Computed values

compound, symmetry, system, functional, remark, result
CaPd4Ga6, P-6m2, -, hybrid DFT (HSE06), -, calculated band-gap energy 0.00 eV
RbKSr2I6, R3, "selenium replacing iodine (Se_{I}) (site 1 of 2), substitution level 1/18", DFT (r2SCAN), -, ΔE_sub 2.18 eV
SnPtS3Te, P3m1, "phosphorus replacing sulfur (P_{S}) (site 2 of 3), substitution level 1/12", mBEEF, doubtful: it includes the strain energy of another functional's geometry, ΔE_sub 0.84 eV
K2MgGeS4, C2, -, DFT (r2SCAN), -, electron effective mass 1.44 m₀